Simulation summary

DFT (r2SCAN) run on orthorhombic B4V3 (No. 71) (remark: not checked against measurements) finished: ballistic conductance per area (across the (111) plane) = 0.804 ×10¹⁵ S/m², ballistic conductance per area (mean over all planes) = 0.801 ×10¹⁵ S/m²
LAK run on hexagonal AlSn3Zr5 (No. 193), at the r2SCAN equilibrium geometry finished: ballistic conductance per area (across the (0001) plane) = 0.491 ×10¹⁵ S/m², ballistic conductance per area (across the (10-10) plane) = 0.239 ×10¹⁵ S/m², ballistic conductance per area (across the (11-20) plane) = 0.242 ×10¹⁵ S/m², ballistic conductance per area (across the (10-11) plane) = 0.425 ×10¹⁵ S/m²
TASK run on β-molybdenum monoboride (remark: not checked against measurements) finished: ballistic conductance per area (across the (111) plane) = 1.04 ×10¹⁵ S/m², ballistic conductance per area (mean over all planes) = 1.03 ×10¹⁵ S/m²
r2SCAN+SOC run on tetragonal Hf3Si2 (No. 127), at the r2SCAN equilibrium geometry finished: ballistic conductance per area (across the (001) plane) = 0.580 ×10¹⁵ S/m², ballistic conductance per area (across the (100) plane) = 0.449 ×10¹⁵ S/m², ballistic conductance per area (across the (110) plane) = 0.436 ×10¹⁵ S/m², ballistic conductance per area (across the (101) plane) = 0.553 ×10¹⁵ S/m², ballistic conductance per area (across the (111) plane) = 0.538 ×10¹⁵ S/m²
RPBE run on cubic NbRh3 (No. 221) (remark: not checked against measurements) finished: ballistic conductance per area (across the (001) plane) = 0.810 ×10¹⁵ S/m², ballistic conductance per area (across the (110) plane) = 0.781 ×10¹⁵ S/m², ballistic conductance per area (across the (111) plane) = 0.789 ×10¹⁵ S/m², ballistic conductance per area (mean over all planes) = 0.795 ×10¹⁵ S/m²
hybrid DFT (HSE06) run on orthorhombic ScGe2 (scandium digermanide) (No. 63) (remark: not checked against measurements) finished: ballistic conductance per area (across the (111) plane) = 0.626 ×10¹⁵ S/m², ballistic conductance per area (mean over all planes) = 0.585 ×10¹⁵ S/m²
LAK run on cubic Laves phase Be2Cu (remark: not checked against measurements) finished: ballistic conductance per area (across the (001) plane) = 0.569 ×10¹⁵ S/m², ballistic conductance per area (across the (110) plane) = 0.556 ×10¹⁵ S/m², ballistic conductance per area (across the (111) plane) = 0.548 ×10¹⁵ S/m², ballistic conductance per area (mean over all planes) = 0.559 ×10¹⁵ S/m²
hybrid DFT (HSE06) run on orthorhombic Ge3LiSr2 (No. 70), structure optimized with r2SCAN, axes chosen so that c > b > a (remark: its Fermi surface is small, so slight doping could change this greatly) finished: ballistic conductance per area (across the (111) plane) = 0.0456 ×10¹⁵ S/m²
hybrid DFT (HSE06) run on Pt2Al (Pnma), r2SCAN structure, axes b < a < c finished: ballistic conductance per area (across the (111) plane) = 0.461 ×10¹⁵ S/m²
hybrid DFT (HSE06) run on orthorhombic perovskite NbO3Sr, crystal structure from r2SCAN, cell edges a, c, b in order of increasing length finished: ballistic conductance per area (across the (111) plane) = 0.498 ×10¹⁵ S/m²
DFT (r2SCAN) run on tetragonal Ga2Hf (No. 141), at the r2SCAN equilibrium geometry finished: ballistic conductance per area (across the (001) plane) = 0.319 ×10¹⁵ S/m², ballistic conductance per area (across the (100) plane) = 0.458 ×10¹⁵ S/m², ballistic conductance per area (across the (110) plane) = 0.467 ×10¹⁵ S/m², ballistic conductance per area (across the (101) plane) = 0.454 ×10¹⁵ S/m², ballistic conductance per area (across the (111) plane) = 0.466 ×10¹⁵ S/m²
LAK run on orthorhombic GeLuRh (No. 62), r2SCAN-relaxed structure, b < a < c finished: ballistic conductance per area (across the (001) plane) = 0.257 ×10¹⁵ S/m², ballistic conductance per area (across the (100) plane) = 0.250 ×10¹⁵ S/m², ballistic conductance per area (across the (010) plane) = 0.360 ×10¹⁵ S/m², ballistic conductance per area (across the (110) plane) = 0.334 ×10¹⁵ S/m², ballistic conductance per area (across the (101) plane) = 0.277 ×10¹⁵ S/m², ballistic conductance per area (across the (011) plane) = 0.356 ×10¹⁵ S/m²
DFT (r2SCAN) run on LaIrP (I41md), r2SCAN structure finished: ballistic conductance per area (across the (001) plane) = 0.307 ×10¹⁵ S/m², ballistic conductance per area (across the (100) plane) = 0.367 ×10¹⁵ S/m², ballistic conductance per area (across the (110) plane) = 0.423 ×10¹⁵ S/m², ballistic conductance per area (across the (101) plane) = 0.380 ×10¹⁵ S/m², ballistic conductance per area (across the (111) plane) = 0.426 ×10¹⁵ S/m²
hybrid DFT (HSE06) run on TaPd2 (Immm) (remark: not checked against measurements) finished: ballistic conductance per area (across the (001) plane) = 0.497 ×10¹⁵ S/m², ballistic conductance per area (across the (100) plane) = 0.904 ×10¹⁵ S/m², ballistic conductance per area (across the (010) plane) = 0.879 ×10¹⁵ S/m², ballistic conductance per area (across the (110) plane) = 0.888 ×10¹⁵ S/m², ballistic conductance per area (across the (101) plane) = 0.889 ×10¹⁵ S/m², ballistic conductance per area (across the (011) plane) = 0.828 ×10¹⁵ S/m²
DFT-PBEsol run on tetragonal AsCuSiZr (No. 129), at the r2SCAN equilibrium geometry finished: ballistic conductance per area (across the (001) plane) = 0.155 ×10¹⁵ S/m², ballistic conductance per area (across the (100) plane) = 0.296 ×10¹⁵ S/m², ballistic conductance per area (across the (110) plane) = 0.260 ×10¹⁵ S/m², ballistic conductance per area (across the (101) plane) = 0.284 ×10¹⁵ S/m², ballistic conductance per area (across the (111) plane) = 0.255 ×10¹⁵ S/m²
DFT-PBEsol run on tetragonal BaP4Pd2 (No. 139), at the r2SCAN equilibrium geometry finished: ballistic conductance per area (across the (001) plane) = 0.209 ×10¹⁵ S/m², ballistic conductance per area (across the (100) plane) = 0.265 ×10¹⁵ S/m², ballistic conductance per area (across the (110) plane) = 0.280 ×10¹⁵ S/m², ballistic conductance per area (across the (101) plane) = 0.248 ×10¹⁵ S/m², ballistic conductance per area (across the (111) plane) = 0.259 ×10¹⁵ S/m²
hybrid DFT (HSE06) run on YRh3C (Pm-3m), r2SCAN structure finished: ballistic conductance per area (across the (001) plane) = 0.108 ×10¹⁵ S/m², ballistic conductance per area (across the (110) plane) = 0.0948 ×10¹⁵ S/m², ballistic conductance per area (across the (111) plane) = 0.0954 ×10¹⁵ S/m²
DFT (r2SCAN) run on tetragonal Al3AuLa (No. 107), at the r2SCAN equilibrium geometry finished: ballistic conductance per area (across the (001) plane) = 0.314 ×10¹⁵ S/m², ballistic conductance per area (across the (100) plane) = 0.345 ×10¹⁵ S/m², ballistic conductance per area (across the (110) plane) = 0.319 ×10¹⁵ S/m², ballistic conductance per area (across the (101) plane) = 0.348 ×10¹⁵ S/m², ballistic conductance per area (across the (111) plane) = 0.325 ×10¹⁵ S/m²
r2SCAN+SOC run on Re3N (P-6m2) (remark: not checked against measurements) finished: ballistic conductance per area (across the (0001) plane) = 0.967 ×10¹⁵ S/m², ballistic conductance per area (across the (10-10) plane) = 0.727 ×10¹⁵ S/m², ballistic conductance per area (across the (11-20) plane) = 0.737 ×10¹⁵ S/m², ballistic conductance per area (across the (10-11) plane) = 0.806 ×10¹⁵ S/m², ballistic conductance per area (mean over all planes) = 0.869 ×10¹⁵ S/m²
r2SCAN+SOC run on AlB2-type hafnium diboride, at the r2SCAN equilibrium geometry finished: ballistic conductance per area (across the (0001) plane) = 0.309 ×10¹⁵ S/m², ballistic conductance per area (across the (10-10) plane) = 0.335 ×10¹⁵ S/m², ballistic conductance per area (across the (11-20) plane) = 0.336 ×10¹⁵ S/m², ballistic conductance per area (across the (10-11) plane) = 0.333 ×10¹⁵ S/m²
hybrid DFT (HSE06) run on orthorhombic CoGe2Y (No. 63), r2SCAN-optimized geometry with lattice parameters c < a < b finished: ballistic conductance per area (across the (111) plane) = 0.638 ×10¹⁵ S/m²
DFT (r2SCAN) run on L12 Ir3Sc (remark: not checked against measurements) finished: ballistic conductance per area (across the (001) plane) = 1.19 ×10¹⁵ S/m², ballistic conductance per area (across the (110) plane) = 1.19 ×10¹⁵ S/m², ballistic conductance per area (across the (111) plane) = 1.18 ×10¹⁵ S/m², ballistic conductance per area (mean over all planes) = 1.19 ×10¹⁵ S/m²
LAK run on Zr2CuGe4 (Cmcm), r2SCAN structure, axes c < a < b finished: ballistic conductance per area (across the (111) plane) = 0.345 ×10¹⁵ S/m²
hybrid DFT (HSE06) run on orthorhombic YZn3 (No. 62), r2SCAN-relaxed structure, b < a < c finished: ballistic conductance per area (across the (001) plane) = 0.318 ×10¹⁵ S/m², ballistic conductance per area (across the (100) plane) = 0.418 ×10¹⁵ S/m², ballistic conductance per area (across the (010) plane) = 0.483 ×10¹⁵ S/m², ballistic conductance per area (across the (110) plane) = 0.466 ×10¹⁵ S/m², ballistic conductance per area (across the (101) plane) = 0.426 ×10¹⁵ S/m², ballistic conductance per area (across the (011) plane) = 0.469 ×10¹⁵ S/m²